Computed values

formula, space group, observed, method, result
low quartz (SiO₂), -, "density 2.65 g/cm³ (β-quartz (low-temperature, trigonal), 298 K)", r2SCAN+U, density 2.63 g/cm³; energy above competing phases -390 meV/atom
Cu₇PtP₈N₁₆, "I-4, tetragonal", -, B3LYP, density 5.73 g/cm³; energy above competing phases 140 meV/atom
MgFe₂O₄, "Imma, orthorhombic", "MgFe2O4 (magnesioferrite, Fd-3m): density 4.487 g/cm³", r2SCAN+U+rVV10, density 4.55 g/cm³
CuAg₅, "P4/mmm, tetragonal", -, r²SCAN, density 10.22 g/cm³; energy above competing phases 44 meV/atom; cohesive energy 3.00 eV/atom; states at Fermi level 0.26 per eV per atom
InGaO2, R-3m, -, r2SCAN+rVV10, density 7.18 g/cm³; energy above competing phases 39 meV/atom; cohesive energy 4.55 eV/atom; states at Fermi level 0.01 per eV per atom
Li₂PbSiO₄, "P3₁21, trigonal", -, r²SCAN, density 5.59 g/cm³; energy above competing phases 30 meV/atom; cohesive energy 5.08 eV/atom
MnRh7Se36Cl24, P1, -, r2SCAN+rVV10, density 4.21 g/cm³; energy above competing phases 13 meV/atom; cohesive energy 3.03 eV/atom
inverse spinel Mg₂TiO₄, "Imma, orthorhombic", "Mg2TiO4 (spinel, Fd-3m): density 3.53 g/cm³ (X-ray density)", r²SCAN, density 3.56 g/cm³; energy above competing phases 26 meV/atom; cohesive energy 5.92 eV/atom
RbGa₃, "I-4m2, tetragonal", -, r2SCAN+rVV10, density 5.05 g/cm³; energy above competing phases -52 meV/atom; cohesive energy 2.71 eV/atom
AgCd2ScSe2S2, Cm, -, r2SCAN+rVV10, density 4.79 g/cm³; energy above competing phases 144 meV/atom; cohesive energy 3.65 eV/atom
TcPdAl₂, "P4/mmm, tetragonal", -, r²SCAN, density 7.71 g/cm³; energy above competing phases -5 meV/atom; cohesive energy 5.10 eV/atom; states at Fermi level 0.47 per eV per atom
Sr₂₄Ca₇GeO₃₂, "R3m, rhombohedral", -, r²SCAN, density 4.67 g/cm³; energy above competing phases 56 meV/atom; cohesive energy 5.32 eV/atom
MgSnN2, Pna21, -, r2SCAN+rVV10, density 5.13 g/cm³; energy above competing phases -141 meV/atom; cohesive energy 4.28 eV/atom
NbS₂Br₂, "C2/m, monoclinic", -, r2SCAN+rVV10, density 4.33 g/cm³; energy above competing phases -52 meV/atom; cohesive energy 4.19 eV/atom
Y17Zr6WO36, P1, -, r²SCAN, density 5.40 g/cm³; energy above competing phases 142 meV/atom; cohesive energy 7.18 eV/atom
V₅O₁₂, "P2₁/c, monoclinic", -, r2SCAN+U, density 2.97 g/cm³; energy above competing phases 26 meV/atom
4H-SnSe₂, "P6₃mc, hexagonal", "SnSe2 (trigonal, P-3m1): density 6.01 g/cm³", vdW-DF-cx, density 5.98 g/cm³; energy above competing phases -24 meV/atom
Mn₂ZrS₆, "P-3m1, trigonal", -, r2SCAN+rVV10, density 3.68 g/cm³; energy above competing phases 59 meV/atom; cohesive energy 4.58 eV/atom
cubic spinel CaFe₂O₄, -, CaFe2O4 (Pnma): density 4.68 g/cm³, r2SCAN+U, density 4.20 g/cm³; energy above competing phases 84 meV/atom
ordered Ga₀.₅Al₁.₅O₃, "P-1, triclinic", -, r²SCAN, density 4.27 g/cm³; energy above competing phases 12 meV/atom; cohesive energy 6.06 eV/atom
Eu₄Sb₂O, "I4/mmm, tetragonal", -, r2SCAN+rVV10, density 7.35 g/cm³; energy above competing phases -43 meV/atom; cohesive energy 4.42 eV/atom; states at Fermi level 0.08 per eV per atom
NdCu₂Si₂, "I4/mmm, tetragonal", -, r²SCAN, density 6.64 g/cm³; states at Fermi level 0.238 per eV per atom
Bi₅CoFe₄O₁₅, "P1, triclinic", -, r²SCAN, density 7.77 g/cm³; energy above competing phases 15 meV/atom; cohesive energy 4.53 eV/atom
ZrNiSi, Pnma, -, r²SCAN, density 6.63 g/cm³; energy above competing phases -37 meV/atom; cohesive energy 5.93 eV/atom; states at Fermi level 0.16 per eV per atom